First-principles data

LDA predicts that Hf substituting for Nb in fergusonite LaNbO4 (space group C2/c) (1 in 4) (remark: doubtful: it includes the strain energy of another functional's geometry) has a substitution energy of 0.52 eV.
GGA-PBEsol predicts that a Br dopant on an O site (Br(O)) (5-fold site) in lanthanum vanadium trioxide (LaVO3) (space group #62) (1 in 24) (remark: not the ground state) has a lattice constant a of 5.609 Å, a lattice constant b of 7.823 Å, a lattice constant c of 5.580 Å, a mean distance from the doped site to its 2 nearest neighbours of 2.345 Å and a change in volume per atom of 4.402 %.